DFT results

Calculations on CsNbMoO6 (cesium niobium molybdenum oxide) [Cc, no. 9] with r2SCAN yield an integrated molar absorption coefficient of the strongest IR line of 1672 km/mol per formula unit, a volume-normalised total infrared band strength of 118.96 km/mol per Å³, a strongest IR peak intensity normalized to the sum of all IR intensities of 10 % and a highest zone-centre vibrational wavenumber excluding the longitudinal-optical (LO) shift of 946 cm^-1.
Calculations on SeO2 [Ama2, no. 40] with r2SCAN yield an integrated molar absorption coefficient of the strongest IR line of 643 km/mol per formula unit, a volume-normalised total infrared band strength of 48.82 km/mol per Å³, a strongest IR peak intensity normalized to the sum of all IR intensities of 30 % and a highest zone-centre vibrational wavenumber excluding the longitudinal-optical (LO) shift of 931 cm^-1.